Computed values

- C7H6CuMo2N4O7 (P-1, no. 2), (102) slab, O termination above O and OH, from the bulk band edges: DFT-HSE06 ionization potential 7.6 eV
- LiIO4 (P21/c), (10-1) surface, ending in half a plane of O over half a plane of O, O, O, I, 2 Li, I, O, O, 2 O, 2 O and O, from the bulk band edges: DFT-r2SCAN ionization potential 9.4 eV
- FeNF2 (C2/m, no. 12), (100) slab, 2 F termination above 2 Fe, from the bulk band edges: DFT-HSE06 ionization potential 6.6 eV
- BaNb2N4 (Cc, no. 9), (010) slab, N termination above Nb, from the bulk band edges: DFT-HSE06 ionization potential 5.1 eV
- Hf7ZrO16 (P1), (001) surface, ending in 2 O over 2 O and HfZr, from the bulk band edges: DFT-HSE06 ionization potential 8.8 eV
- Ba2Cu3VS6 (C2/c, no. 15), (100) slab, Ba termination above 3 S, from the bulk band edges: DFT-HSE06 ionization potential 4.8 eV
- CaMn(BO3)2 (R-3, no. 148), (01-12) slab, half a plane of O termination above B, O, half a plane of O and CaMn, from the bulk band edges: r2SCAN+U ionization potential 7.8 eV
- K(NH3)2NH2 (C2221, no. 20), (100) slab, half a plane of K termination above 2 H, from the bulk band edges: r2SCAN+rVV10 ionization potential 3.2 eV